Computed values

## aluminum nitride (AlN) [F-43m, #216]
PET-OMat-S (machine-learned potential) results
bulk modulus: 190 GPa
lab value: AlN (wurtzite, P63mc): bulk modulus = 211 GPa

## TiW2HfSi4 [Pmm2, #25], neutral antisite Ti on the W sublattice (site 1 of 2), 32-site supercell, all Δμ = 0 relative to the elemental phases
PET-MAD-S 1.6 (machine-learned potential) results
remark: doubtful: it relaxed to a cell whose proportions differ from the given one's by over 8%
defect formation energy: -0.39 eV